First-principles data

With r2SCAN, we obtain for monoclinic Hf5ZrN6(100) surface (C2/m) (6.8 Å film) an E_surf of 1.7 J/m^2.